First-principles data

HSE06 predicts that interstitial nitrogen in indium gallium zinc oxide (InGaZnO₄) (P2/m) (with its cations ordered, in its lowest form at each charge) (remark: the supercell may bias an open shell's anisotropy; not checked against measurements) has a formation enthalpy change ΔHf of the defect (q = +2, EF = E_VBM) at -1.5% hydrostatic volumetric strain of 290 meV, a formation enthalpy change ΔHf of the defect (q = +2, EF = E_VBM) at +1.5% hydrostatic volumetric strain of -283 meV, a formation enthalpy change of the defect in charge state +2 with -2% equibiaxial strain in the (001) plane, Fermi energy at the valence-band edge of -109 meV, a formation enthalpy change of the defect in charge state +2 with +2% equibiaxial strain in the (001) plane, Fermi energy at the valence-band edge of 48 meV, a ΔEf (q = +2, EF = E_VBM) at -1% strain under uniaxial stress along [100] of 74 meV and a ΔEf (q = +2, EF = E_VBM) at +1% strain under uniaxial stress along [100] of -78 meV.
HSE06 predicts that the vacancy in diamond-cubic germanium (in its lowest form at each charge) (remark: the spin is unsure) has a formation energy relative to the unstrained crystal at -1.5% hydrostatic volume strain, defect charge 0 of -156 meV, a formation energy relative to the unstrained crystal at +1.5% hydrostatic volume strain, defect charge 0 of 132 meV, a strain-induced change in formation energy of the defect in charge state 0, most favourable orientation, (001) biaxial strain of -2% of -712 meV, a strain-induced change in formation energy of the defect in charge state 0, most favourable orientation, (001) biaxial strain of +2% of 28 meV, an E_form(ε = -1%) − E_form(ε = 0), uniaxial σ ∥ [110], q = 0, lowest-energy orientation of -158 meV and an E_form(ε = +1%) − E_form(ε = 0), uniaxial σ ∥ [110], q = 0, lowest-energy orientation of 9 meV.
HSE06 predicts that the oxygen self-interstitial in hafnium zirconate (HfZrO₄) (Pc) (an ordered alloy, in its lowest form at each charge) (remark: not checked against measurements) has a formation energy relative to the unstrained crystal at -1.5% hydrostatic volume strain, defect charge 0 of 130 meV, a formation energy relative to the unstrained crystal at +1.5% hydrostatic volume strain, defect charge 0 of -131 meV, a change in defect formation energy at -2% biaxial strain in the (001) plane for charge state 0 of 70 meV, a change in defect formation energy at +2% biaxial strain in the (001) plane for charge state 0 of -73 meV, a ΔEf (q = 0) at -1% strain under uniaxial stress along [100] of 19 meV and a ΔEf (q = 0) at +1% strain under uniaxial stress along [100] of -18 meV.
HSE06 gives boron on the silicon site adjacent to carbon on the silicon site in beta-trisilicon tetranitride (P6₃/m) (in its lowest form at each charge) (remark: the supercell may bias an open shell's anisotropy; not checked against measurements) a formation energy relative to the unstrained crystal at -1.5% hydrostatic volume strain, defect charge 0 of -290 meV, a formation energy relative to the unstrained crystal at +1.5% hydrostatic volume strain, defect charge 0 of 269 meV, a change in defect formation energy at -2% biaxial strain in the (001) plane for charge state 0 of -320 meV, a change in defect formation energy at +2% biaxial strain in the (001) plane for charge state 0 of 166 meV, an E_form(ε = -1%) − E_form(ε = 0), uniaxial σ ∥ [100], q = 0, lowest-energy orientation of -151 meV and an E_form(ε = +1%) − E_form(ε = 0), uniaxial σ ∥ [100], q = 0, lowest-energy orientation of -32 meV.
HSE06 predicts that As on Si's site next to In on Si's site in diamond cubic Si (Fd-3m) (in its lowest form at each charge) has a formation energy relative to the unstrained crystal at -1.5% hydrostatic volume strain, defect charge 0 of 126 meV, a formation energy relative to the unstrained crystal at +1.5% hydrostatic volume strain, defect charge 0 of -124 meV, a strain-induced change in formation energy of the defect in charge state 0, most favourable orientation, (001) biaxial strain of -2% of 205 meV, a strain-induced change in formation energy of the defect in charge state 0, most favourable orientation, (001) biaxial strain of +2% of -213 meV, an E_form(ε = -1%) − E_form(ε = 0), uniaxial σ ∥ [110], q = 0, lowest-energy orientation of 46 meV and an E_form(ε = +1%) − E_form(ε = 0), uniaxial σ ∥ [110], q = 0, lowest-energy orientation of -52 meV.
HSE06 gives magnesium on the aluminum site adjacent to oxygen on the nitrogen site in wurtzite aluminium nitride (P6₃mc) (in its lowest form at each charge) (remark: not checked against measurements) a formation enthalpy change ΔHf of the defect (q = +1, EF = E_VBM) at -1.5% hydrostatic volumetric strain of 76 meV, a formation enthalpy change ΔHf of the defect (q = +1, EF = E_VBM) at +1.5% hydrostatic volumetric strain of -77 meV, a formation enthalpy change of the defect in charge state +1 with -2% equibiaxial strain in the (001) plane, Fermi energy at the valence-band edge of 104 meV, a formation enthalpy change of the defect in charge state +1 with +2% equibiaxial strain in the (001) plane, Fermi energy at the valence-band edge of -124 meV, a strain-induced shift in formation energy for the lowest-energy defect orientation, uniaxial stress along [100], -1% strain, q = +1, EF = E_VBM of 11 meV and a strain-induced shift in formation energy for the lowest-energy defect orientation, uniaxial stress along [100], +1% strain, q = +1, EF = E_VBM of -21 meV.
HSE06 gives magnesium on the silicon site in 3C-carborundum (F4̄3m) (in its lowest form at each charge) (remark: not checked against measurements) a formation energy relative to the unstrained crystal at -1.5% hydrostatic volume strain, defect charge 0 of 165 meV, a formation energy relative to the unstrained crystal at +1.5% hydrostatic volume strain, defect charge 0 of -164 meV, a strain-induced change in formation energy of the defect in charge state 0, most favourable orientation, (001) biaxial strain of -2% of 200 meV, a strain-induced change in formation energy of the defect in charge state 0, most favourable orientation, (001) biaxial strain of +2% of -375 meV, an E_form(ε = -1%) − E_form(ε = 0), uniaxial σ ∥ [110], q = 0, lowest-energy orientation of 57 meV and an E_form(ε = +1%) − E_form(ε = 0), uniaxial σ ∥ [110], q = 0, lowest-energy orientation of -123 meV.
HSE06 gives Sn on Ga's site next to a vacancy of Ga in β-Ga2O3 (C2/m) (in its lowest form at each charge) (remark: the supercell may bias an open shell's anisotropy; not checked against measurements) a formation energy relative to the unstrained crystal at -1.5% hydrostatic volume strain, defect charge 0 of 42 meV, a formation energy relative to the unstrained crystal at +1.5% hydrostatic volume strain, defect charge 0 of -53 meV, a change in defect formation energy at -2% biaxial strain in the (001) plane for charge state 0 of -62 meV, a change in defect formation energy at +2% biaxial strain in the (001) plane for charge state 0 of 64 meV, a ΔEf (q = 0) at -1% strain under uniaxial stress along [100] of 36 meV and a ΔEf (q = 0) at +1% strain under uniaxial stress along [100] of -30 meV.
HSE06 gives selenium on the oxygen site in bixbyite diindium trioxide (Ia3̄) (in its lowest form at each charge) (remark: not checked against measurements) a formation enthalpy change ΔHf of the defect (q = +2, EF = E_VBM) at -1.5% hydrostatic volumetric strain of 295 meV, a formation enthalpy change ΔHf of the defect (q = +2, EF = E_VBM) at +1.5% hydrostatic volumetric strain of -290 meV, a change in defect formation energy at -2% biaxial strain in the (001) plane, most favorable orientation, charge state +2, Fermi level at the VBM of 166 meV, a change in defect formation energy at +2% biaxial strain in the (001) plane, most favorable orientation, charge state +2, Fermi level at the VBM of -511 meV, a strain-induced shift in formation energy for the lowest-energy defect orientation, uniaxial stress along [110], -1% strain, q = +2, EF = E_VBM of -2 meV and a strain-induced shift in formation energy for the lowest-energy defect orientation, uniaxial stress along [110], +1% strain, q = +2, EF = E_VBM of -116 meV.
HSE06 gives mercury on the gallium site in wurtzite gallium mononitride (in its lowest form at each charge) (remark: not checked against measurements) a formation energy relative to the unstrained crystal at -1.5% hydrostatic volume strain, defect charge 0 of 186 meV, a formation energy relative to the unstrained crystal at +1.5% hydrostatic volume strain, defect charge 0 of -183 meV, a change in defect formation energy at -2% biaxial strain in the (001) plane for charge state 0 of 288 meV, a change in defect formation energy at +2% biaxial strain in the (001) plane for charge state 0 of -330 meV, an E_form(ε = -1%) − E_form(ε = 0), uniaxial σ ∥ [100], q = 0, lowest-energy orientation of 31 meV and an E_form(ε = +1%) − E_form(ε = 0), uniaxial σ ∥ [100], q = 0, lowest-energy orientation of -84 meV.
HSE06 gives scandium on the magnesium site in magnesium monoxide (MgO) (Fm3̄m) (in its lowest form at each charge) (remark: not checked against measurements) a formation enthalpy change ΔHf of the defect (q = +1, EF = E_VBM) at -1.5% hydrostatic volumetric strain of 72 meV, a formation enthalpy change ΔHf of the defect (q = +1, EF = E_VBM) at +1.5% hydrostatic volumetric strain of -67 meV, a change in defect formation energy at -2% biaxial strain in the (001) plane, most favorable orientation, charge state +1, Fermi level at the VBM of 194 meV, a change in defect formation energy at +2% biaxial strain in the (001) plane, most favorable orientation, charge state +1, Fermi level at the VBM of -83 meV, a strain-induced shift in formation energy for the lowest-energy defect orientation, uniaxial stress along [110], -1% strain, q = +1, EF = E_VBM of 64 meV and a strain-induced shift in formation energy for the lowest-energy defect orientation, uniaxial stress along [110], +1% strain, q = +1, EF = E_VBM of 16 meV.
HSE06 predicts that interstitial ruthenium in m-hafnium(IV) oxide (in its lowest form at each charge) (remark: the spin is unsure; the supercell may bias an open shell's anisotropy; not checked against measurements) has a formation enthalpy change ΔHf of the defect (q = +2, EF = E_VBM) at -1.5% hydrostatic volumetric strain of 174 meV, a formation enthalpy change ΔHf of the defect (q = +2, EF = E_VBM) at +1.5% hydrostatic volumetric strain of -200 meV, a formation enthalpy change of the defect in charge state +2 with -2% equibiaxial strain in the (001) plane, Fermi energy at the valence-band edge of 306 meV, a formation enthalpy change of the defect in charge state +2 with +2% equibiaxial strain in the (001) plane, Fermi energy at the valence-band edge of -347 meV, a ΔEf (q = +2, EF = E_VBM) at -1% strain under uniaxial stress along [100] of 33 meV and a ΔEf (q = +2, EF = E_VBM) at +1% strain under uniaxial stress along [100] of -39 meV.
HSE06 predicts that F on O's site next to P on Si's site in alpha-quartz SiO2 (P3221) (in its lowest form at each charge) (remark: not checked against measurements) has a formation energy relative to the unstrained crystal at -1.5% hydrostatic volume strain, defect charge 0 of 54 meV, a formation energy relative to the unstrained crystal at +1.5% hydrostatic volume strain, defect charge 0 of -46 meV, a change in defect formation energy at -2% biaxial strain in the (001) plane for charge state 0 of 164 meV, a change in defect formation energy at +2% biaxial strain in the (001) plane for charge state 0 of -119 meV, an E_form(ε = -1%) − E_form(ε = 0), uniaxial σ ∥ [100], q = 0, lowest-energy orientation of 21 meV and an E_form(ε = +1%) − E_form(ε = 0), uniaxial σ ∥ [100], q = 0, lowest-energy orientation of -51 meV.
HSE06 gives interstitial copper in corundum (aluminum(III) oxide) (in its lowest form at each charge) (remark: the supercell may bias an open shell's anisotropy; not checked against measurements) a formation enthalpy change ΔHf of the defect (q = +3, EF = E_VBM) at -1.5% hydrostatic volumetric strain of 350 meV, a formation enthalpy change ΔHf of the defect (q = +3, EF = E_VBM) at +1.5% hydrostatic volumetric strain of -340 meV, a formation enthalpy change of the defect in charge state +3 with -2% equibiaxial strain in the (001) plane, Fermi energy at the valence-band edge of 561 meV, a formation enthalpy change of the defect in charge state +3 with +2% equibiaxial strain in the (001) plane, Fermi energy at the valence-band edge of 131 meV, a strain-induced shift in formation energy for the lowest-energy defect orientation, uniaxial stress along [100], -1% strain, q = +3, EF = E_VBM of 98 meV and a strain-induced shift in formation energy for the lowest-energy defect orientation, uniaxial stress along [100], +1% strain, q = +3, EF = E_VBM of 22 meV.
HSE06 gives Ge on Zr's site next to interstitial F in monoclinic ZrO2 (P21/c) (in its lowest form at each charge) (remark: not checked against measurements) a formation enthalpy change ΔHf of the defect (q = -3, EF = E_VBM) at -1.5% hydrostatic volumetric strain of 277 meV, a formation enthalpy change ΔHf of the defect (q = -3, EF = E_VBM) at +1.5% hydrostatic volumetric strain of -213 meV, a formation enthalpy change of the defect in charge state -3 with -2% equibiaxial strain in the (001) plane, Fermi energy at the valence-band edge of 474 meV, a formation enthalpy change of the defect in charge state -3 with +2% equibiaxial strain in the (001) plane, Fermi energy at the valence-band edge of -405 meV and a ΔEf (q = -3, EF = E_VBM) at -1% strain under uniaxial stress along [100] of 141 meV.
RPBE gives a substitutional beryllium impurity in nickel (Ni) (Fm3̄m) (remark: this method missed its lab check) a hydrostatic strain-induced shift in formation energy at ΔV/V = -1.5% of -57 meV, a hydrostatic strain-induced shift in formation energy at ΔV/V = +1.5% of 53 meV, a change in defect formation energy at -2% biaxial strain in the (111) plane of -119 meV, a change in defect formation energy at +2% biaxial strain in the (111) plane of 91 meV, a strain-induced shift in formation energy, uniaxial stress along [100], ε = -1% of -12 meV and a strain-induced shift in formation energy, uniaxial stress along [100], ε = +1% of 9 meV.